r2SCAN on HSE06 geometries predicts that Nb on Hf's site next to a vacancy of O in monoclinic HfO2 in P21/c (charge -3, spin 1, on the O site with 3 Hf at a mean 2.08 Å, about C1 symmetry, nucleus: Hf with 6 O at 2.11 to 2.46 Å and 1 Nb at 2.78 Å, 2.78 Å from the atom with the most spin) (remark: the ground state is unsure) has an integrated spin magnetization in the atom's Voronoi volume of 0.076 electrons. HSE06 gives vanadium (V, which isn't a vacancy) on Si's site in Si2N2O in Cmc21 (in its lowest form at each charge) (remark: not checked against measurements) a relaxation volume of the defect with charge +1, electron chemical potential at the VBM of 2.6 Å3, a relaxation volume in charge state +1 with the Fermi level at the conduction band minimum of 11.8 Å3, a slope of defect formation energy vs. (001) biaxial tensile strain, charge state +1, Fermi level at VBM of -45 meV/% and a strain derivative of the defect formation energy under uniaxial tension along [100], charge state +1, Fermi level at the VBM of -14 meV/%. HSE06 gives the Ti vacancy in tetragonal O3SrTi (M_tot = 0 μ_B at q = -2, M_tot = 1 μ_B at q = -3, metastable state at q = -2) (remark: one charge is never the lowest (negative U); one vibration describes it poorly; depends on the cell's size; may include a distortion of the host itself; such barriers missed their lab check, and real ones can be far lower) a classical activation energy for hole capture at charge -3, from the CC diagram of 0.35 eV. r2SCAN predicts that interstitial Ge diffusion in CW2 in P-31m has a QTAIM charge of Ge in the ground-state configuration of -0.15 e, a local magnetic moment on Ge in the most stable configuration of 0 Bohr magnetons, a relaxation volume Ω_rel of the lowest-energy state of 14.2 Å3, a nearest germanium-carbon separation in the lowest-energy state of 2.23 Å and a nearest germanium-tungsten separation in the lowest-energy state of 2.45 Å. r2SCAN gives an In atom (bonded to 6 O at 2.08 to 2.54 Å) in amorphous In-Ga-Zn-O (In:Ga:Zn = 2:3:1) (non-defective cell, melt-quench realization 7) (remark: such values missed their lab check, which had only other elements; a learned potential made the glass) a ¹¹⁵In NMR quadrupolar coupling parameter C_Q of 290 MHz and an EFG asymmetry parameter η of 0.49. a mean-field microkinetic model on optB88-vdW//rev-vdW-DF2 (worse than guessing on published processes) gives thermal ALD of TiSi on Si-terminated TiSi(210) (axes b < c < a) from Ti(N(CH3)2)3Cp, then SiH2Cl2 (doses: 10 Pa for 2 s then 100 Pa for 10 s, with 5 s purges) (remark: this model missed its lab check; the model has no sink for the precursor's carbon, so any that stays limits growth; some by-products' volatility is assumed; no growth of TiSi, with solid SiC favoured; that may be false, as this functional puts deposition too far uphill; the cycles swing, perhaps falsely, and their mean is taken) a net Si atom uptake per ALD cycle at 400 °C of 0.090 atoms/nm² and a net Ti atom uptake per ALD cycle at 400 °C of 0.045 atoms/nm². HISS gives a Si vacancy near the interface of HfO2/SiO2 on Si(001) (1.7 Å into the Si from interface 1, the upper (001) face of Si against SiO2, at a site bonded to 4 Si) (remark: one site in one model; a nearby site is lower; a lower state of another sort isn't counted; the defect moves or rebonds away from this site; includes a wider rearrangement of the stack; the same calculation in HSE06 missed its lab check) a defect level (+2/+1) above EV of silicon of 0.00 eV and a defect level (+1/0) above EV of silicon of 0.73 eV. HSE06 predicts that an O interstitial defect paired with a F interstitial defect in zinc-blende GeSi (an ordered alloy, charge 0, spin 1/2, about Cs symmetry, nucleus: Si with 4 Ge at 2.39 to 2.43 Å and 1 F at 2.70 Å, 6.13 Å from the atom with the most spin, mean of 2 alike) (remark: this charge is never the stable one; sensitive to the k-mesh) has an integrated spin magnetization in the atom's Voronoi volume of 0.020 electrons, an integrated s spin density inside the atomic PAW sphere of 0.001 electrons and a p-orbital spin population in the atom's PAW sphere of 0.009 electrons. PBE0-D3(BJ)//ωB97X-D3(BJ) predicts that the vapor-phase conversion of GeCl4 and SiF4 into GeCl3F and SiClF3 by exchange of ligands (remark: not checked against measurements) has a ΔH‡(298 K) relative to separated reactants on the singlet surface of 165.0 kJ/mol. r2SCAN+rVV10 predicts that antipolar orthorhombic Pbca Hf0.5Zr0.5O2 (epitaxial constraint: polar phase (011), biaxial strain 0%, orientation of lowest energy for this phase, 1 SQS, Hf16Zr16O64) (remark: not checked against measurements) has a relative energy with respect to the ferroelectric Pca2_1 film of -16.3 meV per formula unit. ωB97M-V//ωB97X-D3(BJ) predicts that gaseous AsH(NEt2)2 (name: bis(diethylamino)arsine) has a positive-ion energy change on relaxing from the neutral's geometry of -0.49 eV. HSE06 predicts that Cl replacing O paired with C replacing O in baddeleyite (O2Zr) (ground-state structure at each charge state q) (remark: its two charges lie on unlike sites or axes; not checked against measurements) has a thermodynamic transition level ε(+3/-1) relative to the valence band maximum at a hydrostatic volumetric strain of -1.5% of 2.946 eV, a thermodynamic transition level ε(+3/-1) relative to the valence band maximum at a hydrostatic volumetric strain of +1.5% of 2.860 eV, a (+3/-1) charge transition level above the VBM at -2% biaxial strain in the (001) plane of 3.005 eV, a (+3/-1) charge transition level above the VBM at +2% biaxial strain in the (001) plane of 2.831 eV, a thermodynamic transition level ε(+3/-1) relative to the valence band maximum, uniaxial stress along [100] giving -1% strain of 2.945 eV and a thermodynamic transition level ε(+3/-1) relative to the valence band maximum, uniaxial stress along [100] giving +1% strain of 2.837 eV.